Calculated properties

According to PBE0-D3(BJ) on r2SCAN+rVV10 geometries, one He atom in a-SiOCN containing 11 at.% H (Si40O40N18C10H14 cell) (remark: not checked against measurements; the glass is a bond-switching model) has a median activation energy of permeability for 5 model cells (peak of the lowest-barrier path across the glass, gas-phase reference) of 0.17 eV and a median migration energy Em of 5 model cells (deepest site to the peak of the lowest-barrier path across the glass) of 0.23 eV. At the rev-vdW-DF2 on r2SCAN+rVV10 geometries level, one Ar atom in H-free amorphous silicon oxycarbide with 9 at.% C (Si42C10O64 model) (at the bottleneck of one simulation cell, within a ring of 10 Si, 1 C and 9 O, centered 2.33 Å from the nearest atom of the unperturbed glass, shortest contact Ar···O 2.57 Å) (remark: not checked against measurements; the glass is a bond-switching model) shows an activation energy of permeability (peak of the lowest-barrier path across the glass, gas-phase reference) of 1.07 eV and a bottleneck energy of the easiest diffusion path through the glass, relative to the most stable site of 1.34 eV. At the rev-vdW-DF2 on r2SCAN+rVV10 geometries level, one NH3 molecule in amorphous SiO2 with one OH group to six Si (modelled as Si36O75H6) (at one cell's bottleneck, in a ring of 10 Si and 10 O atoms, centred 2.37 Å from the nearest atom of the undisturbed glass, closest contact H to O 1.88 Å) (remark: not checked against measurements; the glass is a bond-switching model; a lower path may be missing) shows an activation energy of permeability (peak of the lowest-barrier path across the glass, gas-phase reference) of 0.35 eV and a bottleneck energy of the easiest diffusion path through the glass, relative to the most stable site of 1.03 eV. According to rev-vdW-DF2 on r2SCAN+rVV10 geometries, one He atom in a-TiO2 (remark: not checked against measurements; a learned potential made the glass; in some cells what the saddle joins is unconfirmed, or the barrier is only a lower bound for its path) has a median activation energy of permeability for 5 model cells (peak of the lowest-barrier path across the glass, gas-phase reference) of 1.33 eV and a median migration energy Em of 5 model cells (deepest site to the peak of the lowest-barrier path across the glass) of 1.15 eV. According to PBE0-D3(BJ) on r2SCAN+rVV10 geometries, one H2 molecule in porous OSG (SiCOH) with CH3/Si = 2/3 (Si27C18O45H54 cell) (one amorphous cell, at the diffusion path's bottleneck, nearest atom 2.85 Å from its center in the gas-free matrix, minimum penetrant–matrix distance H–H 2.73 Å) (remark: not checked against measurements; the glass is a bond-switching model; the gas only turns or shifts at the saddle; a lower path may be missing; the top is approximate, as no saddle converged) has an activation energy of permeability (peak of the lowest-barrier path across the glass, gas-phase reference) of -0.07 eV and a bottleneck energy of the easiest diffusion path through the glass, relative to the most stable site of 0.05 eV. According to PBE0-D3(BJ) on r2SCAN+rVV10 geometries, one H2 molecule in BSG (Si30B8O72, B:Si = 4:15) (at the bottleneck of one simulation cell, within a ring of 8 Si, 2 B and 10 O, centered 2.05 Å from the nearest atom of the unperturbed glass, shortest contact H···O 2.27 Å) (remark: not checked against measurements; the glass is a bond-switching model) has an activation energy of permeability (peak of the lowest-barrier path across the glass, gas-phase reference) of 0.40 eV and a bottleneck energy of the easiest diffusion path through the glass, relative to the most stable site of 0.56 eV. According to rev-vdW-DF2 on r2SCAN+rVV10 geometries, one N2 molecule in a-Si2N2O (one cell's bottleneck, ring atoms: 6 Si + 5 N + 1 O, center to nearest atom of undisturbed glass: 1.88 Å, shortest contact: N–O 2.18 Å) (remark: not checked against measurements; a learned potential made the glass; for the intact gas, which may also react with the glass) has an activation energy of permeability (peak of the lowest-barrier path across the glass, gas-phase reference) of 3.31 eV and a bottleneck energy of the easiest diffusion path through the glass, relative to the most stable site of 3.60 eV. At the r2SCAN on r2SCAN+rVV10 geometries level, one H2 molecule in organosilicate glass (SiCOH) with one methyl group to each Si (modelled as Si22C22O33H66) (at one cell's bottleneck, centred 1.28 Å from the nearest atom of the undisturbed glass, closest contact H to H 2.20 Å) (remark: not checked against measurements; the glass is a bond-switching model) shows an activation energy of permeability (peak of the lowest-barrier path across the glass, gas-phase reference) of 0.26 eV and a bottleneck energy of the easiest diffusion path through the glass, relative to the most stable site of 0.29 eV.